Computed values

Task: estimate the r2SCAN on r2SCAN+rVV10 geometries result for a surface Hf atom (bonded to 6 O, and to O of the adsorbate; 3.3 Å below the adsorbate-free surface's top heavy atom) beside intact adsorbed benzaldehyde on amorphous HfO2 bearing 6.7 OH groups per square nanometer (adsorption density 0.84 nm⁻²) (remark: one small patch, and a learned potential made the glass).
Answer: Bader effective charge of hafnium in the ground state 2.64 e and Bader atomic charge q(Hf) in the core-hole final state, hole charge counted 2.79 e